{"formula": "Cu6Pd3Te5", "sg": "I4/mmm", "xc": "r2SCAN+rVV10", "volume [Å³ per atom]": 18.5}
{"formula": "LaMg₂N₂", "sg": "P3̄m1, trigonal", "xc": "r2SCAN, for the best-conducting or the mean polarisation", "photon energy at which transitions between bands give an ε2 of 1 for the best-conducting or the mean polarisation [eV]": 1.17, "energy of the lowest plasmon for the best-conducting or the mean polarisation [eV]": 1.99}
{"formula": "marcasite-type OsTe₂", "case": "temperature: 300, bands: hse06, carriers: electrons, doping: 19", "xc": "strained cells' levels (r2SCAN, without spin-orbit coupling)", "electrons' deformation potential [eV]": 2.5}
{"formula": "Li3Ag2F4", "sg": "R-3m", "xc": "r2SCAN, quasi-harmonic to first order", "mean linear thermal expansion at 300 K by r2SCAN [10⁻⁶/K]": 31.7, "mean Grüneisen parameter at 300 K by r2SCAN": 2.14, "thermal pressure coefficient at 300 K by r2SCAN [MPa/K]": 7.45}